Simulation summary

Calculations on Ca3AsBr3 in Pm-3m, no. 221 with r2SCAN and r2SCAN+rVV10 yield an ε∞ of 4.57, an ionic dielectric constant of 5.05, a real part of the refractive index of 2.14, a birefringence of 0.000, a normal-incidence reflectivity from ε∞ of 0.132 and a high-frequency polarizability α∞ of 26.5 Å³ per formula unit.
With hybrid DFT (HSE06), we obtain for Cs2WSe4 in Pnma, no. 62 an ε∞ of 4.31, a real part of the refractive index of 2.08, a birefringence of 0.054, a normal-incidence reflectivity from ε∞ of 0.122 and a high-frequency polarizability α∞ of 31.6 Å³ per formula unit.
Calculations on CoSeO3·H2O in P2_1/c, no. 14 with r2SCAN+U+rVV10 and HSE06 yield an ε∞ of 3.14, an ionic dielectric constant of 3.00, a real part of the refractive index of 1.77, a birefringence of 0.153, a normal-incidence reflectivity from ε∞ of 0.078 and a high-frequency polarizability α∞ of 8.56 Å³ per formula unit.
Calculations on Li2SnSe3 in Cc, no. 9 with r2SCAN and r2SCAN+rVV10 yield an ε∞ of 5.20, an ionic dielectric constant of 2.83, a real part of the refractive index of 2.28, a birefringence of 0.110, a normal-incidence reflectivity from ε∞ of 0.152 and a high-frequency polarizability α∞ of 21.1 Å³ per formula unit.
Calculations on manganese chromate in Cmcm, no. 63 with hybrid DFT (HSE06) yield an ε∞ of 5.13, a real part of the refractive index of 2.26, a birefringence of 0.275, a normal-incidence reflectivity from ε∞ of 0.150 and a high-frequency polarizability α∞ of 10.5 Å³ per formula unit.
Calculations on KH4F5 in I41/a with DFT (r2SCAN) yield an ε∞ of 1.67, an ionic dielectric constant of 2.10, a real part of the refractive index of 1.29, a birefringence of 0.005, a normal-incidence reflectivity from ε∞ of 0.016 and a high-frequency polarizability α∞ of 5.41 Å³ per formula unit.
Calculations on Mg4TeSe2S in P-4m2, no. 115 with hybrid DFT (HSE06) yield an ε∞ of 4.35, a real part of the refractive index of 2.09, a birefringence of 0.001, a normal-incidence reflectivity from ε∞ of 0.124 and a high-frequency polarizability α∞ of 27.0 Å³ per formula unit.
With hybrid DFT (HSE06), we obtain for Li3FeN2 in Ibam an ε∞ of 5.55, a real part of the refractive index of 2.36, a birefringence of 0.493, a normal-incidence reflectivity from ε∞ of 0.163 and a high-frequency polarizability α∞ of 7.92 Å³ per formula unit.
Calculations on MgZn3S4 in Pm with DFT (r2SCAN) yield an ε∞ of 4.94, an ionic dielectric constant of 3.02, a real part of the refractive index of 2.22, a birefringence of 0.018, a normal-incidence reflectivity from ε∞ of 0.144 and a high-frequency polarizability α∞ of 22.1 Å³ per formula unit.
Calculations on CsBrF4 in Immm with DFT (r2SCAN) yield an ε∞ of 2.45, an ionic dielectric constant of 4.20, a real part of the refractive index of 1.56, a birefringence of 0.221, a normal-incidence reflectivity from ε∞ of 0.048 and a high-frequency polarizability α∞ of 9.16 Å³ per formula unit.
With DFT (r2SCAN), we obtain for CuNbS3 in Pnma, no. 62 an ε∞ of 12.4, an ionic dielectric constant of 14.3, a real part of the refractive index of 3.52, a birefringence of 1.324, a normal-incidence reflectivity from ε∞ of 0.311 and a high-frequency polarizability α∞ of 18.9 Å³ per formula unit.
With r2SCAN+U and HSE06, we obtain for CoTiTeO6 in P-31c, no. 163 an ε∞ of 4.45, an ionic dielectric constant of 11.8, a real part of the refractive index of 2.11, a birefringence of 0.279, a normal-incidence reflectivity from ε∞ of 0.127 and a high-frequency polarizability α∞ of 12.8 Å³ per formula unit.
Calculations on Bi3SbSe6 in P2_1/m, no. 11 with hybrid DFT (HSE06) yield an ε∞ of 13.8, a real part of the refractive index of 3.72, a birefringence of 0.681, a normal-incidence reflectivity from ε∞ of 0.332 and a high-frequency polarizability α∞ of 56.6 Å³ per formula unit.
Measurements on NaLiCO3 (triclinic) find a size of the birefringence of 0.126 (single crystal, approximate). With hybrid DFT (HSE06), we obtain for lithium sodium carbonate in P-62m, no. 189 an ε∞ of 2.19, a real part of the refractive index of 1.48, a birefringence of 0.139, a normal-incidence reflectivity from ε∞ of 0.038 and a high-frequency polarizability α∞ of 4.48 Å³ per formula unit.
Calculations on Sr2YbRuO6 in P21/c with hybrid DFT (HSE06) yield an ε∞ of 4.92, a real part of the refractive index of 2.22, a birefringence of 0.011, a normal-incidence reflectivity from ε∞ of 0.143 and a high-frequency polarizability α∞ of 18.1 Å³ per formula unit.
Calculations on FeV2O6 in C2/c, no. 15 with hybrid DFT (HSE06) yield an ε∞ of 4.30, a real part of the refractive index of 2.07, a birefringence of 0.051, a normal-incidence reflectivity from ε∞ of 0.122 and a high-frequency polarizability α∞ of 15.4 Å³ per formula unit.
Calculations on FeC4O4·2H2O in R-3, no. 148 with r2SCAN+U+rVV10 and HSE06 yield an ε∞ of 2.58, an ionic dielectric constant of 1.64, a real part of the refractive index of 1.61, a birefringence of 0.008, a normal-incidence reflectivity from ε∞ of 0.054 and a high-frequency polarizability α∞ of 15.0 Å³ per formula unit.
With DFT (r2SCAN), we obtain for disodium tellurite in P2_1/c, no. 14 an ε∞ of 3.31, an ionic dielectric constant of 4.56, a real part of the refractive index of 1.82, a birefringence of 0.121, a normal-incidence reflectivity from ε∞ of 0.084 and a high-frequency polarizability α∞ of 8.96 Å³ per formula unit.
Calculations on In2GaF5 in C2/c, no. 15 with hybrid DFT (HSE06) yield an ε∞ of 3.75, a real part of the refractive index of 1.94, a birefringence of 0.252, a normal-incidence reflectivity from ε∞ of 0.102 and a high-frequency polarizability α∞ of 15.2 Å³ per formula unit.
With r2SCAN and r2SCAN+rVV10, we obtain for Ag2Al2Te3S in C2, no. 5 an ε∞ of 7.10, an ionic dielectric constant of 2.14, a real part of the refractive index of 2.66, a birefringence of 0.065, a normal-incidence reflectivity from ε∞ of 0.206 and a high-frequency polarizability α∞ of 35.4 Å³ per formula unit.
Calculations on NiV3O8 in C2 with r2SCAN+U and HSE06 yield an ε∞ of 3.41, an ionic dielectric constant of 3.40, a real part of the refractive index of 1.85, a birefringence of 0.054, a normal-incidence reflectivity from ε∞ of 0.088 and a high-frequency polarizability α∞ of 24.6 Å³ per formula unit.
With hybrid DFT (HSE06), we obtain for Cs2Al2Sb2O7 in P-3m1, no. 164 an ε∞ of 2.96, a real part of the refractive index of 1.72, a birefringence of 0.079, a normal-incidence reflectivity from ε∞ of 0.070 and a high-frequency polarizability α∞ of 24.0 Å³ per formula unit.
Calculations on YMnF5 in C2/c, no. 15 with hybrid DFT (HSE06) yield an ε∞ of 2.10, a real part of the refractive index of 1.45, a birefringence of 0.017, a normal-incidence reflectivity from ε∞ of 0.034 and a high-frequency polarizability α∞ of 6.96 Å³ per formula unit.
Calculations on AgScCr2O8 in I-4m2, no. 119 with DFT (r2SCAN) yield an ε∞ of 5.78, an ionic dielectric constant of 13.8, a real part of the refractive index of 2.40, a birefringence of 0.101, a normal-incidence reflectivity from ε∞ of 0.170 and a high-frequency polarizability α∞ of 21.7 Å³ per formula unit.